First-principles data

crystal	symmetry	functional	result
CsMn2SnO6	Pm	PBE	volume 17.4 Å³/atom
GdCoB4	Pbam	r²SCAN	formation energy -0.55 eV/atom
Ru2MnGe	P4/mmm	r²SCAN	volume 13.3 Å³/atom
LiLuSe2	R-3m	r²SCAN	volume 22.2 Å³/atom
RbAg2NbS4	C2	r²SCAN	formation energy -0.85 eV/atom
IrSeBr	C2/m	r²SCAN+D4	formation energy -0.34 eV/atom
HgPt2I6	P-1	r²SCAN+rVV10	calculated band gap 1.06 eV
CoPd4	I4/m	r²SCAN	volume 14.4 Å³/atom
PbCuO3	Cc	r²SCAN	spin polarisation of a current along its best direction 0.0 %; largest altermagnetic splitting 0.00 eV; mean altermagnetic splitting 0.000 eV; lead of the best altermagnetic order over the best other -21.3 meV per magnetic atom
Rb2CoCrO4	I-4	PBE	calculated band gap 0.00 eV
CuTiBr4	P21	r²SCAN+U+rVV10	calculated least direct gap 0.97 eV
RbMn3Co2In6	P6/mmm	r²SCAN	largest atomic moment 3.86 μB; magnetisation 0.00 T; size of the spin polarisation at Fermi level 0.0 %; lead of parallel spins over the best other order -29 meV per magnetic atom